DFT results

| Formula | Space group | Case | Functional | Remark | Result |
|---|---|---|---|---|---|
| ZrMoSi | P-62m | - | DFT-r2SCAN | - | calculated band gap 0.00 eV |
| orthorhombic NaZr2N3 | Immm, orthorhombic | - | DFT-r2SCAN | - | density 5.57 g/cm³; energy above competing phases 34 meV/atom; cohesive energy 6.04 eV/atom |
| trigonal ZrSnS4 | P-3m1, trigonal | - | r2SCAN+rVV10 | without LO-TO splitting | highest zone-center phonon 359 cm-1 |
| hexagonal KHgSn | P6_3/mmc, hexagonal | - | r2SCAN+rVV10 | - | largest atomic moment 0.15 μB; magnetisation 0.07 T; size of the spin polarisation at Fermi level 21 % |
| monoclinic Na(NH3)I | P2_1/m, monoclinic | - | r2SCAN+rVV10 | - | static dielectric constant 5.0 |
| hexagonal LiSr2Ge3 | P6/mmm, hexagonal | - | DFT-r2SCAN | - | volume 25.0 Å³/atom |
| orthorhombic Cs2MoSe4 | Pnma, orthorhombic | - | r2SCAN+rVV10 | - | lowest optical vibration at Γ 19 cm⁻¹; highest vibration at Γ, with the longitudinal shift 367 cm⁻¹ |
| rhombohedral ZrHSe | R-3m, rhombohedral | - | DFT-r2SCAN | - | magnetic moment 0.00 μB/atom |
| cubic NaMgPdH6 | F-43m, cubic | - | linear response in PBEsol | - | electron-phonon coupling λ 1.91 |
| tetragonal CdInAlTe4 | I-4, tetragonal | - | r2SCAN+rVV10 | - | density-of-states mass of the electrons 0.52 mₑ; electron mass in the lightest direction 0.44 mₑ; electron mass in the heaviest direction 0.74 mₑ; electrons' distance to the next band at their edge 0.64 eV; density-of-states mass of the holes 2.08 mₑ; hole mass in the lightest direction 0.66 mₑ |
| tetragonal LaMo2P2 | I4/mmm, tetragonal | - | DFT-r2SCAN | - | volume 19.0 Å³/atom |
| hexagonal Ba2NI | P6_3/mmc, hexagonal | - | r2SCAN+rVV10 | - | magnetic moment 0.00 μB/atom |
| La2(O2)3 | Pm-3 | - | DFT-r2SCAN | - | formation energy -2.21 eV/atom |
| tetragonal Nb2Te | P4/nmm, tetragonal | - | DFT-r2SCAN | - | formation energy -0.34 eV/atom |
| hexagonal Ba3ZrSiSe7 | P6_3, hexagonal | temperature: 300 | Boltzmann equation in PET-MAD, on a structure that the potential relaxed and DFT didn't | - | mean lattice thermal conductivity at 300 K by the Boltzmann equation in a learned potential 0.68 W/(m K); lattice thermal conductivity in its best direction at 300 K by the Boltzmann equation in a learned potential 1.01 W/(m K); lattice thermal conductivity in its worst direction at 300 K by the Boltzmann equation in a learned potential 0.51 W/(m K); ratio of the best direction's lattice thermal conductivity to the worst's at 300 K by the Boltzmann equation in a learned potential 1.98; mean lattice thermal conductivity with one isotope of each element at 300 K by the Boltzmann equation in a learned potential 0.70 W/(m K); mean width of the phonons, as a share of their frequency, at 300 K by the Boltzmann equation in a learned potential 4.5 % |
| orthorhombic YSeCl | Pmmn, orthorhombic | - | DFT-r2SCAN | - | electronic permittivity 4.48 |
| cubic Cr3Pt | Pm-3n, cubic | - | time-dependent r2SCAN | - | main peak of electron energy loss by TDDFT 25.6 eV |
| tetragonal Ba2PbBrF5 | P4mm, tetragonal | - | r2SCAN+rVV10 | - | density 6.07 g/cm³; cohesive energy 4.92 eV/atom |
| CsPdTlSb2 | Cmcm | - | DFT-HSE06 | - | calculated band gap 0.59 eV |
| tetragonal CsIn2Sb2 | I4/mmm, tetragonal | - | r2SCAN+rVV10 | - | density 5.46 g/cm³; cohesive energy 2.73 eV/atom; states at Fermi level 0.156 per eV per atom |
| trigonal LiLaAg2P2 | P-3m1, trigonal | - | DFT-r2SCAN | - | density 6.21 g/cm³; energy above competing phases 1 meV/atom; cohesive energy 3.81 eV/atom |
| orthorhombic NaTlPtS2 | Cmc2_1, orthorhombic | - | DFT-PBE | - | formation energy -0.61 eV/atom |
| orthorhombic Cs2CdP2O7 | Pnma, orthorhombic | - | DFT-r2SCAN | - | volume 18.9 Å³/atom |
| PdPt2In3 | Cmmm | - | r2SCAN+rVV10, from the Fermi surface | - | mean plasma frequency 5.76 eV |
| tetragonal ordered Mg0.75Zn0.25O | I4/mmm, tetragonal | - | DFT-r2SCAN | - | density-of-states mass of the electrons 0.34 mₑ; electron mass in the lightest direction 0.33 mₑ; electron mass in the heaviest direction 0.36 mₑ; electrons' distance to the next band at their edge 4.75 eV; density-of-states mass of the holes 3.21 mₑ; hole mass in the lightest direction 0.57 mₑ |
| tetragonal YCu4Al8 | I4/mmm, tetragonal | - | DFT-r2SCAN | - | formation energy -0.34 eV/atom |
| tetragonal potassium tetrafluoroborate (KBF4) | I-42m, tetragonal | - | DFT-PBEsol | without LO-TO splitting | highest zone-center phonon 1030 cm-1 |
| cubic Ti2GeN4 | Fd-3m, cubic | - | DFT-r2SCAN | - | magnetic moment 0.00 μB/atom |
| tetragonal Ti2H3 | P-4m2, tetragonal | - | DFT-PBEsol | - | magnetic moment 0.00 μB/atom |
| CuCdSbSe4 | I-4 | - | r2SCAN+rVV10 | - | calculated Kane energy of the transition across the least direct gap 3.06 eV |
| Tl3Se4 | Fd-3m | - | DFT-r2SCAN | - | formation energy -0.19 eV/atom |
| trigonal Tl2TeO6 | P321, trigonal | - | r2SCAN+rVV10 | - | hole mass in the heaviest direction 2.88 mₑ; holes' distance to the next band at their edge 0.04 eV; electrons' least distance to the next band, among the states near their edge 3.51 eV; holes' least distance to the next band, among the states near their edge 0.00 eV; distance from the electrons' edge to the other spin's 0.00 eV; distance from the holes' edge to the other spin's 0.00 eV |